DFT results

r2SCAN on HSE06 geometries run on c-boron nitride, N-on-B antisite, charge -1, spin 1/2, about Cs symmetry, nucleus: N with 3 B at 1.48 to 1.51 Å, with the most spin finished: ¹⁴N nuclear quadrupole coupling constant = -0.54 MHz, Voronoi atomic spin population ρ = 0.393 electrons
r2SCAN on HSE06 geometries run on wurtzite AlN (space group P63mc), Zr on Al's site next to a vacancy of Al, charge 0, spin 1, about Cs symmetry, nucleus: N with 2 Al at 1.81 Å and 1 Zr at 1.95 Å, 3.31 Å from the atom with the most spin finished: ¹⁴N nuclear quadrupole coupling constant = -1.30 MHz, Voronoi atomic spin population ρ = 0.053 electrons